Computed values

According to r2SCAN+rVV10, a surface Zr atom (bonded to 6 O, and to Br of the adsorbate; 1.6 Å below the adsorbate-free surface's top heavy atom) beside intact adsorbed HBr on hydroxylated m-ZrO2(-111) at a bridging OH coverage of 4.5 nm⁻² (at a coverage of 0.75/nm²) (remark: at best metastable, as a reacted form is lower) has a shortest Zr–O bond of 2.00 Å, a maximum Zr–O bond length of 2.32 Å and a Zr–Br bond length to the adsorbate of 3.11 Å.